DFT results

Calculations on the (11-20) surface of ScAl3N4 (space group P3m1) (8.0 Å film) with vdW-DF-cx yield a calculated band gap of 2.54 eV. With r2SCAN meta-GGA, we obtain for LiCo6P4 (space group P-6m2) a density of states within about 0.4 eV of the Fermi level of 0.524 states/eV per atom. Calculations on the neutral Liᵢ defect in ordered Ge₁.₅Si₁.₅N₄ (space group P6̄, No. 174) (28-atom cell, chemical potentials of the pure elements) with DFT (PBE) yield a formation energy of 1.26 eV. With r2SCAN meta-GGA, we obtain for a neutral Ga interstitial in YGa2 (space group P6/mmm) (24-atom cell) a density of states within about 0.4 eV of the Fermi level of 0.304 states/eV per atom. With PW91, we obtain for Nb₂Co₂SnPb (space group P4̄m2, No. 115) (remark: doubtful: it includes the strain energy of another functional's geometry) an energy of mixing from NbCoSn and NbCoPb in the F-43m structure of 1.188 meV/atom. Calculations on the (100) surface of InGaSb2 (space group Pmn21) (4.5 Å film) with DFT (PBE) yield an electron affinity of 3.79 eV. With rSCAN, we obtain for ZnIn₂ (space group I4/mcm, No. 140) a density of states within about 0.4 eV of the Fermi level of 0.374 states/eV per atom. Calculations on alpha-Sn with DFT (PBEsol) yield a lattice constant a of 6.523 Å, a density of 5.683 g/cm³, a mean distance to the nearest neighbour of 2.824 Å and a shortest distance between two atoms other than H of 2.824 Å. When it is measured, a = 6.491 Å (α, diamond, 298 K) and the density is 5770 kg/m³ (grey, 298 K).